Computed values

O₃ on the bare TiC(100) surface, not dissociated, surface concentration 0.82E14 cm-2 / rev-vdW-DF2 (remark: the same calculation in r2SCAN+rVV10 missed its lab check; at best metastable, as a reacted form is lower in r2SCAN+rVV10) / E_ads (negative for stable adsorption): -2.22 eV
germanium, Oᵢ-P_Ge complex, defect charge +1, Cs point symmetry, lattice constants taken from experiment / GGA-PBEsol / d(O–P) at the defect (64-atom host supercell, 1 k-point): 1.586 Å
amorphous In-Ga oxide (In:Ga = 1:5), O atom (bonded to 2 In and 1 Ga; 3.80 Å from the defect) at an O vacancy with one H 4.1 Å away (charge +1; as H on metal; the missing O was bonded to 3 Ga; the metals nearest to the vacant site are Ga at 2.2 Å, Ga at 2.6 Å, Ga at 2.9 Å, Ga at 3.1 Å and Ga at 3.1 Å) / HSE06 on r2SCAN geometries (remark: such values missed their lab check; a learned potential made the glass) / C_Q (e²qQ/h) of ¹⁷O: 4.75 MHz
silicon, Ga_Si-Al_Si complex, total magnetic moment 1 μB for q = -1 and 0 μB for q = -2 / HSE (remark: the pair isn't bound at some charges; such values missed their lab check) / Franck–Condon relaxation energy in charge state -1 after a vertical transition from charge state -2: 0.20 eV / HR factor, q = -1, starting at the q = -2 geometry: 8.2 / effective phonon energy ħΩ in charge state -1, along the -1/-2 configuration coordinate: 24 meV / Franck–Condon relaxation energy in charge state -2 after a vertical transition from charge state -1: 0.22 eV / HR factor, q = -2, starting at the q = -1 geometry: 7.7 / effective phonon energy ħΩ in charge state -2, along the -1/-2 configuration coordinate: 28 meV
hafnium oxide (space group Pca2₁, No. 29), Y_Hf-La_Hf complex, most stable geometry for each charge state / HSE (remark: the pair may not be bound; its two charges lie on unlike sites or axes; not checked against measurements) / ε(0/-2) − E_VBM at ΔV/V = -1.5% (hydrostatic): 1.131 eV / ε(0/-2) − E_VBM at ΔV/V = +1.5% (hydrostatic): 1.088 eV / (0/-2) charge transition level above the VBM at -2% biaxial strain in the (001) plane: 1.152 eV / (0/-2) charge transition level above the VBM at +2% biaxial strain in the (001) plane: 1.049 eV / defect level E(0/-2) − E_v, uniaxially stressed along [100] to -1% strain: 1.091 eV / defect level E(0/-2) − E_v, uniaxially stressed along [100] to +1% strain: 1.122 eV
α-quartz GeO2 (space group P3121), vacancy of Ge next to interstitial H, charge 0, C1 symmetry, local vibrational mode: the 2nd highest of 4, mostly of atoms other than the defect's H and O, in a phonon gap / r²SCAN (remark: its lab check passed, but had no case like this) / harmonic isotopic shift on replacing ¹⁶O with ¹⁸O at a site 0.97 Å from the defect's H: -34.0 1/cm
extra Ag atom in fluorosilicate glass (SiOF) with 7% F, in the 0 charge state, mean over the most stable site of each cell / r²SCAN (remark: the glass is a bond-switching model) / Ag Bader charge: 0.12 e / net spin magnetization: 1 μ_B
gaseous AlCl2(hmds), name: (bis(trimethylsilyl)amido)dichloroaluminium / binary-encounter-Bethe (BEB) theory on G0W0 levels//ωB97X-D3(BJ) (remark: not checked against measurements) / electron energy at the ionization cross section maximum: 69 eV
fully NH-covered TiN(111), with NH on the N sites that continue the bulk lattice, F atom (bonded to Ti of the surface) of reacted NF3 (split into F2HN (with H from the slab, with no bond to the surface) and F (on Ti)), adsorbate coverage of 1.08 per nm² / RPBE ΔSCF on r2SCAN+rVV10 geometries (remark: its lab check passed, but had no case like this; an idealized termination; other products may be lower) / F 1s core-level binding energy relative to E_F (calibrated against one experimental peak): 684.91 eV
nickel monosilicide (space group Pnma, No. 62), self-supporting film (orientation (001), thickness 1.11 nm), 16 atomic planes, both sides ending in Si 0.59 Å above the adjacent Ni plane as cut, ordered F overlayer adsorbed on the upper side at 5.9 atoms nm⁻², current in the [100] direction at 300 K / r²SCAN (remark: not checked against measurements) / Sharvin conductance per width G_Sh/W at a Fermi-level offset of -0.2 eV: 5.45 G₀/nm / Sharvin conductance per width G_Sh/W at a Fermi-level offset of -0.1 eV: 6.07 G₀/nm / Sharvin conductance per width G_Sh/W at a Fermi-level offset of +0.1 eV: 6.80 G₀/nm / Sharvin conductance per width G_Sh/W at a Fermi-level offset of +0.2 eV: 6.60 G₀/nm
H_i close to the Ge(001)–Al₂O₃ boundary, 0.3 Å into the Ge from interface 2, the lower (001) face of Ge against Al2O3, bonded to 1 O at charge +1, bonded to 1 O at charge -1 / HSE (remark: one site in one model; shallow levels aren't counted; the H stays a proton, with its electrons on the stack's own atoms; its depth differs with its charge) / stable charge state at the Ge VBM: 1 e / stable defect charge at the n-type limit of the Ge gap (E_F = E_CBM): -1 e
a-Ga-Zn-O (cation ratio Ga:Zn = 2:1), O atom (bonded to 2 Ga and 1 Zn; 2.88 Å from the defect) at interstitial H (charge +1; as a hydroxyl; nearest metals Zn at 2.3 Å, Ga at 2.4 Å, Zn at 2.5 Å, Ga at 2.7 Å and Ga at 3.2 Å) / r²SCAN (remark: not checked against measurements; a learned potential made the glass; includes a lasting rearrangement of the glass; without the cell's charged background, about 0.2 eV higher per unit of positive charge; with the core hole its sign may differ) / initial-state O 1s binding energy relative to the average for oxygen in the defect-free film: 0.22 eV / ΔE_B(O 1s, initial state) with respect to the same site in the defect-free cell: 0.09 eV